According to DFT (r2SCAN), TaP [No. 109] (-1.2% uniaxial strain along [001]) has a mean ε_trans of 0.312 %. According to DFT (r2SCAN), Co2AgAl [No. 156] (+2% uniaxial strain along [1-100]) has a mean ε_trans of -0.618 %.